Computed values

We ran r2SCAN meta-GGA on La4PdIn (space group C2/c) and found that its imaginary part of the dielectric constant due to interband transitions at 0.5 eV is 86, its imaginary part of the dielectric constant due to interband transitions at 0.75 eV is 61, its imaginary part of the dielectric constant due to interband transitions at 1 eV is 51, its imaginary part of the dielectric constant due to interband transitions at 1.25 eV is 38, its imaginary part of the dielectric constant due to interband transitions at 1.5 eV is 28 and its imaginary part of the dielectric constant due to interband transitions at 2 eV is 21. We ran r2SCAN meta-GGA on YAuAl₂ (space group No. 63) and found that its imaginary part of the dielectric constant due to interband transitions at 0.5 eV is 17, its imaginary part of the dielectric constant due to interband transitions at 0.75 eV is 18, its imaginary part of the dielectric constant due to interband transitions at 1 eV is 18, its imaginary part of the dielectric constant due to interband transitions at 1.25 eV is 30, its imaginary part of the dielectric constant due to interband transitions at 1.5 eV is 30 and its imaginary part of the dielectric constant due to interband transitions at 2 eV is 28.